Calculated properties

Task: estimate the r²SCAN+D3(BJ)-ATM+SOC result for triclinic C₅H₃ClN₂O₂ in #1 (pressurized to 4 GPa).
Answer: hole eff. mass (directional harmonic avg.) 4.249 m₀

Task: estimate the r²SCAN+D3(BJ) result for triclinic Sc₂Si₄O₁₁ in #2 (pressurized to 6 GPa).
Answer: hole eff. mass (directional harmonic avg.) 2.416 m₀

Q: What does WC give for tetragonal MgGeAs₂ in #122 (pressurized to 0.5 GPa)?
A: The hole eff. mass (directional harmonic avg.) is 0.118 m₀.

Task: estimate the PBEsol result for tetragonal AgGa₄AlSe₈ in #111.
Answer: hole eff. mass (directional harmonic avg.) 0.785 m₀, shear modulus (VRH average) 19.94 GPa, Young's modulus (Voigt–Reuss–Hill average) 51.12 GPa, elastic constant C11 63.59 GPa and elastic constant C12 40.59 GPa

Task: estimate the r²SCAN+rVV10 result for rhombohedral Al₄C₃ (under +2.25% shear between [0001] and [112̄0]).
Answer: hole eff. mass (directional harmonic avg.) 0.743 m₀, E_strain 2.067 meV per atom and shear stress σ_s 2.607 GPa

Q: What does PBEsol give for orthorhombic Ca₂SbPO₆ in #63?
A: The hole eff. mass (directional harmonic avg.) is 3.191 m₀.

Task: estimate the rev-vdW-DF2 result for PbSnS2 in P-1.
Answer: hole eff. mass (directional harmonic avg.) 0.211 m₀

Q: What does mBJ give for Rb2PdH6 in Fm-3m (+1% biaxial strain in the (001) plane, other dimensions held) (remark: doubtful)?
A: The hole eff. mass (directional harmonic avg.) is 4.667 m₀.

Task: estimate the r²SCAN+rVV10 result for monoclinic C₅FeS₅ in #15.
Answer: hole eff. mass (directional harmonic avg.) 2.015 m₀

Task: estimate the SCAN result for monoclinic AgTaO₃ in #12 (pressurized to 1.5 GPa).
Answer: hole eff. mass (directional harmonic avg.) 1.337 m₀

Task: estimate the MS-PBEl result for chalcopyrite CuBSe₂ (pressurized to 6 GPa).
Answer: hole eff. mass (directional harmonic avg.) 0.420 m₀

Q: What does PBEsol+D3 give for K2NiF4-type Ca₂GeO₄?
A: The hole eff. mass (directional harmonic avg.) is 1.240 m₀.

Q: What does r2SCAN give for MgAl2SiO6 in R3 (remark: doubtful)?
A: The hole eff. mass (directional harmonic avg.) is 2.709 m₀.

Task: estimate the r²SCAN+D4 result for triclinic C₁₄H₁₆Cl₂N₂O₆ in #2 (-1.2% biaxial strain parallel to (100)) (remark: doubtful).
Answer: hole eff. mass (directional harmonic avg.) 4.792 m₀

Task: estimate the PBEsol result for Mg2CdZnS4 in P3m1.
Answer: hole eff. mass (directional harmonic avg.) 0.536 m₀, shear modulus (VRH average) 20.24 GPa, Young's modulus (Voigt–Reuss–Hill average) 54.84 GPa, elastic constant C11 91.04 GPa and elastic constant C12 51.14 GPa

Task: estimate the rMS-RPBEl result for triclinic Cu₃AgNb₄O₁₂ in #1 (pressurized to 7.5 GPa).
Answer: hole eff. mass (directional harmonic avg.) 2.370 m₀

Task: estimate the TM result for rhombohedral As₂SSe₂ in #166 (+2.4% uniaxial strain parallel to [112̄0]).
Answer: hole eff. mass (directional harmonic avg.) 0.388 m₀

Task: estimate the LDA+U result for monoclinic Sr₂UP₂O₁₀ in #12.
Answer: hole eff. mass (directional harmonic avg.) 2.789 m₀

Task: estimate the LDA result for hexagonal SrO in #194 (+1% biaxial strain parallel to (112̄0)).
Answer: hole eff. mass (directional harmonic avg.) 0.755 m₀, E_strain 1.949 meV per atom and mean in-plane stress σ_∥ (positive = tensile) 2.052 GPa

Q: What does rVV10 give for SnF4 in C2/c (at 4 GPa) (remark: doubtful)?
A: The hole eff. mass (directional harmonic avg.) is 2.592 m₀.

Task: estimate the PBEsol result for orthorhombic BaCaMnO₄ in #42 (remark: doubtful: it relaxed to a cell whose proportions differ from the given one's by over 8%).
Answer: hole eff. mass (directional harmonic avg.) 1.641 m₀ and highest spin moment of any atom 2.537 Bohr magnetons

Q: What does WC give for SrAgAuSiTe3Se in P1?
A: The hole eff. mass (directional harmonic avg.) is 0.393 m₀.

Q: What does LDA give for rhombohedral ordered Ga₀.₈Al₀.₂P in #160 (+0.8% biaxial strain parallel to (0001))?
A: The hole eff. mass (directional harmonic avg.) is 0.235 m₀.

Q: What does r²SCAN+D3(BJ) give for orthorhombic CO₂ in #60 (remark: doubtful)?
A: The hole eff. mass (directional harmonic avg.) is 3.274 m₀.

Q: What does rev-vdW-DF2 give for monoclinic ZrSn₂S₄Se₂ in #12 (remark: doubtful: the gap is so narrow that the bands may be inverted)?
A: The hole eff. mass (directional harmonic avg.) is 0.570 m₀.

Q: What does mBEEF give for cubic CdSe in #216 (+0.8% biaxial strain parallel to (110))?
A: The hole eff. mass (directional harmonic avg.) is 0.288 m₀, the E_strain is 0.608 meV per atom and the mean in-plane stress σ_∥ (positive = tensile) is 0.673 GPa.
In the lab, unstrained CdSe (P63mc) shows a hole mass of 0.6 m_e.

Task: estimate the r2SCAN result for rhombohedral KFeF₆ in #148 (lattice parameters set to KOsF₆ values).
Answer: hole eff. mass (directional harmonic avg.) 3.753 m₀, highest spin moment of any atom 2.509 Bohr magnetons and median optical excitation energy 4.830 eV

Q: What does PBEsol give for SnHg3S4 in P-43m (remark: doubtful: the gap is so narrow that the bands may be inverted)?
A: The hole eff. mass (directional harmonic avg.) is 0.896 m₀.

Q: What does r²SCAN+rVV10 give for hexagonal SnZnS₂ in #186 (lattice parameters set to SnZnSe₂ values)?
A: The hole eff. mass (directional harmonic avg.) is 0.715 m₀.

Q: What does HSE06 give for trigonal Na₂ThSb₂ in #164 (under +1.5% shear between [11̄00] and [112̄0]) (remark: doubtful)?
A: The hole eff. mass (directional harmonic avg.) is 0.336 m₀.

Task: estimate the rVV10 result for triclinic C₆H₆In₂F₂O₄ in #2 (remark: doubtful).
Answer: hole eff. mass (directional harmonic avg.) 3.261 m₀

Q: What does r2SCAN give for triclinic ordered AlP₀.₅As₀.₅ in #1?
A: The hole eff. mass (directional harmonic avg.) is 0.314 m₀ and the energy difference ΔE with respect to the I4̄2d ordered configuration is 2.547 meV per atom.